Computed values

crystal, symmetry, system, theory, result
CaInF6, "Fm-3m, No. 225", (001) plane strained biaxially by +1.5%, DFT (r2SCAN), density 2.696 g/cm³; mean distance to the nearest neighbour 2.102 Å; shortest distance from Ca to its first shell of neighbours 2.238 Å; longest distance from Ca to its first shell of neighbours 2.291 Å; strain normal to the (001) plane -0.375 %
Pb3Mg3SSe5, P3m1, -, SevenNet-0 (machine-learned potential), volume 24.8 Å³ per atom
Na2MgSnS4, I-42m, -, PET-MAD-S 1.6+D3(BJ) (machine-learned potential), volume 21.0 Å³ per atom
MgLu2S3, "P-3m1, No. 164", -, HSE03, lowest optical phonon at the zone centre (negative if imaginary) 91.61 cm⁻¹